the Bethe-Salpeter equation (on r2SCAN's bands) predicts that BeP2O6 [No. 96] (gap: G0W0) has a BSE-calculated electron–hole binding energy of the lowest-lying spin-singlet exciton of 1.187 eV, an energy difference ΔE between the first non-dark singlet state and the lowest singlet state of 0.000 meV and a singlet–triplet energy gap ΔE_ST of 201.2 meV.

the Bethe-Salpeter equation (on r2SCAN's bands) gives Li2B2O5 [No. 5] (gap: G0W0) a BSE-calculated electron–hole binding energy of the lowest-lying spin-singlet exciton of 3.567 eV, an energy separation from S_1 to the first bright excitonic state of 1095 meV, an energy difference ΔE between the first non-dark singlet state and the lowest singlet state of 1095 meV, a total oscillator strength of the lowest bright exciton of 0.10 per nm³, an oscillator strength of the first bright exciton along its strongest polarization direction of 0.3 per nm³ and a singlet–triplet energy gap ΔE_ST of 1244.5 meV.

the Bethe-Salpeter equation (on r2SCAN's bands) gives Si2Se3Cl2 [No. 38] a BSE-calculated electron–hole binding energy of the lowest-lying spin-singlet exciton of 0.496 eV.

the Bethe-Salpeter equation (on r2SCAN's bands) gives Al5AsO9 [No. 36] (gap: G0W0) a BSE-calculated electron–hole binding energy of the lowest-lying spin-singlet exciton of 1.564 eV, an energy separation from S_1 to the first bright excitonic state of 0.000 meV, an energy difference ΔE between the first non-dark singlet state and the lowest singlet state of 0.000 meV, a total oscillator strength of the lowest bright exciton of 0.89 per nm³, an oscillator strength of the first bright exciton along its strongest polarization direction of 2.7 per nm³ and a singlet–triplet energy gap ΔE_ST of 1171.9 meV.

the Bethe-Salpeter equation (on r2SCAN's bands) predicts that VO2F [No. 1] (gap: HSE06) has a BSE-calculated electron–hole binding energy of the lowest-lying spin-singlet exciton of 1.074 eV, an energy separation from S_1 to the first bright excitonic state of 189 meV, a total oscillator strength of the lowest bright exciton of 0.53 per nm³, an oscillator strength of the first bright exciton along its strongest polarization direction of 1.6 per nm³ and a singlet–triplet energy gap ΔE_ST of 145.7 meV.

the Bethe-Salpeter equation (on r2SCAN's bands) predicts that Cs2MgSnCl6 [No. 225] has a BSE-calculated electron–hole binding energy of the lowest-lying spin-singlet exciton of 0.618 eV, an energy separation from S_1 to the first bright excitonic state of 0.000 meV, a total oscillator strength of the lowest bright exciton of 4.29 per nm³ and a singlet–triplet energy gap ΔE_ST of 962.8 meV.

the Bethe-Salpeter equation (on r2SCAN's bands) predicts that SrSnS3 [No. 62] has a BSE-calculated electron–hole binding energy of the lowest-lying spin-singlet exciton of 0.160 eV and an energy difference ΔE between the first non-dark singlet state and the lowest singlet state of 52 meV.

the Bethe-Salpeter equation (on r2SCAN's bands) predicts that BiClF2 [P-3m1] has a BSE-calculated electron–hole binding energy of the lowest-lying spin-singlet exciton of 0.701 eV, an energy separation from S_1 to the first bright excitonic state of 0.000 meV, a total oscillator strength of the lowest bright exciton of 14.43 per nm³, an oscillator strength of the first bright exciton along its strongest polarization direction of 43.3 per nm³ and a singlet–triplet energy gap ΔE_ST of 151.0 meV.

the Bethe-Salpeter equation (on r2SCAN's bands) gives CsCuMoO4 [No. 216] a BSE-calculated electron–hole binding energy of the lowest-lying spin-singlet exciton of 1.045 eV, an energy separation from S_1 to the first bright excitonic state of 41 meV, a total oscillator strength of the lowest bright exciton of 0.95 per nm³ and a singlet–triplet energy gap ΔE_ST of 70.7 meV.

the Bethe-Salpeter equation (on r2SCAN's bands) gives LuHO [No. 216] (gap: HSE06) a BSE-calculated electron–hole binding energy of the lowest-lying spin-singlet exciton of 0.686 eV.

the Bethe-Salpeter equation (on r2SCAN's bands) gives KNO [No. 12] a BSE-calculated electron–hole binding energy of the lowest-lying spin-singlet exciton of 2.489 eV and a singlet–triplet energy gap ΔE_ST of 1103.5 meV.

the Bethe-Salpeter equation (on r2SCAN's bands) predicts that CaHf(NH2)6 [P-1] has a BSE-calculated electron–hole binding energy of the lowest-lying spin-singlet exciton of 0.984 eV, an energy separation from S_1 to the first bright excitonic state of 0.000 meV, an energy difference ΔE between the first non-dark singlet state and the lowest singlet state of 0.000 meV, a total oscillator strength of the lowest bright exciton of 0.09 per nm³, an oscillator strength of the first bright exciton along its strongest polarization direction of 0.3 per nm³ and a singlet–triplet energy gap ΔE_ST of 135.8 meV.

the Bethe-Salpeter equation (on r2SCAN's bands) predicts that HgSeO2F [P-1] has a BSE-calculated electron–hole binding energy of the lowest-lying spin-singlet exciton of 1.009 eV, an energy separation from S_1 to the first bright excitonic state of 0.000 meV, a total oscillator strength of the lowest bright exciton of 2.36 per nm³, an oscillator strength of the first bright exciton along its strongest polarization direction of 7.1 per nm³ and a singlet–triplet energy gap ΔE_ST of 556.3 meV.

the Bethe-Salpeter equation (on r2SCAN's bands) predicts that C2N4S2 [No. 12] has a BSE-calculated electron–hole binding energy of the lowest-lying spin-singlet exciton of 1.419 eV and a ΔE_ST of 1201.1 meV.

the Bethe-Salpeter equation (on r2SCAN's bands) predicts that RbReO2Cl4 [No. 1] has a BSE-calculated electron–hole binding energy of the lowest-lying spin-singlet exciton of 1.580 eV and a singlet–triplet energy gap ΔE_ST of 94.1 meV.

the Bethe-Salpeter equation (on r2SCAN's bands) predicts that Na2W2O7 [P-1] (gap: G0W0) has a BSE-calculated electron–hole binding energy of the lowest-lying spin-singlet exciton of 1.678 eV, an energy separation from S_1 to the first bright excitonic state of 211 meV, an energy difference ΔE between the first non-dark singlet state and the lowest singlet state of 0.000 meV, a total oscillator strength of the lowest bright exciton of 0.31 per nm³, an oscillator strength of the first bright exciton along its strongest polarization direction of 0.9 per nm³ and a singlet–triplet energy gap ΔE_ST of 512.6 meV.

the Bethe-Salpeter equation (on r2SCAN's bands) gives Hg5Cl4 [C2/m] a BSE-calculated electron–hole binding energy of the lowest-lying spin-singlet exciton of 0.349 eV, an energy separation from S_1 to the first bright excitonic state of 0.000 meV and an energy difference ΔE between the first non-dark singlet state and the lowest singlet state of 0.000 meV.

the Bethe-Salpeter equation (on r2SCAN's bands) predicts that Ga4(NH3)(NH2)Cl9 [No. 1] has a BSE-calculated electron–hole binding energy of the lowest-lying spin-singlet exciton of 1.018 eV, an energy separation from S_1 to the first bright excitonic state of 0.000 meV, a total oscillator strength of the lowest bright exciton of 1.31 per nm³, an oscillator strength of the first bright exciton along its strongest polarization direction of 3.9 per nm³ and a ΔE_ST of 1212.2 meV.

the Bethe-Salpeter equation (on r2SCAN's bands) gives AgNO3 [No. 161] a BSE-calculated electron–hole binding energy of the lowest-lying spin-singlet exciton of 1.501 eV, a splitting between the lowest singlet exciton and the first bright exciton of 474 meV, a total oscillator strength of the lowest bright exciton of 0.14 per nm³, an oscillator strength of the first bright exciton along its strongest polarization direction of 0.2 per nm³ and a singlet–triplet energy gap ΔE_ST of 326.3 meV.

the Bethe-Salpeter equation (on r2SCAN's bands) predicts that Na2LiAlH6 [No. 225] has a BSE-calculated electron–hole binding energy of the lowest-lying spin-singlet exciton of 0.509 eV and an energy difference ΔE between the first non-dark singlet state and the lowest singlet state of 509 meV.

the Bethe-Salpeter equation (on r2SCAN's bands) gives K2PdCl4 [No. 123] a BSE-calculated electron–hole binding energy of the lowest-lying spin-singlet exciton of 2.423 eV, an energy separation from S_1 to the first bright excitonic state of 2066 meV and a singlet–triplet energy gap ΔE_ST of 577.6 meV.

the Bethe-Salpeter equation (on r2SCAN's bands) predicts that chromatite (CaCrO4) has a BSE-calculated electron–hole binding energy of the lowest-lying spin-singlet exciton of 2.035 eV, an energy separation from S_1 to the first bright excitonic state of 528 meV, a total oscillator strength of the lowest bright exciton of 0.27 per nm³ and a singlet–triplet energy gap ΔE_ST of 432.2 meV.

the Bethe-Salpeter equation (on r2SCAN's bands) gives YSbBr6 [No. 146] a BSE-calculated electron–hole binding energy of the lowest-lying spin-singlet exciton of 0.818 eV, an energy separation from S_1 to the first bright excitonic state of 0.000 meV, a total oscillator strength of the lowest bright exciton of 5.79 per nm³, an oscillator strength of the first bright exciton along its strongest polarization direction of 8.7 per nm³ and a singlet–triplet energy gap ΔE_ST of 864.3 meV.

the Bethe-Salpeter equation (on r2SCAN's bands) predicts that Ag4CoSc3O8 [No. 166] has a BSE-calculated electron–hole binding energy of the lowest-lying spin-singlet exciton of 1.347 eV and a singlet–triplet energy gap ΔE_ST of 644.4 meV.